Calculated properties

formula	space group	system	theory	remark	result
a Si dangling bond (backed by two O and one Si) with added NH2 near the interface of SiO2 on Si0.75Ge0.25(110) strained to Si	-	1.4 Å into the amorphous SiO2 from interface 1	HISS	one site in one model; the site was built around H, so may be tight; a lower structure may be missing; not checked against measurements	passivation reaction energy (negative if exothermic) exchanging atoms with N₂ molecules and H₂ molecules at a Fermi level at mid-gap of Si₀.₇₅Ge₀.₂₅ -3.11 eV; defect passivation reaction energy from NH₃ evolving 1/2 H₂, exothermic negative, E_F at midgap of Si₀.₇₅Ge₀.₂₅ -1.88 eV
trigonal Al₃Pd₂	P3̄m1, no. 164	free-standing 0.63 nm diameter [0001] nanowire, 10-atom Al₆Pd₄ repeat unit, axial transport at 300 K	PBEsol on rescaled r2SCAN geometries	not checked against measurements	ballistic conductance G with a rigid -0.2 eV shift of the Fermi level 4.07 G₀; ballistic conductance G with a rigid -0.1 eV shift of the Fermi level 0.785 G₀; ballistic conductance G with a rigid +0.1 eV shift of the Fermi level 0.219 G₀; ballistic conductance G with a rigid +0.2 eV shift of the Fermi level 0.934 G₀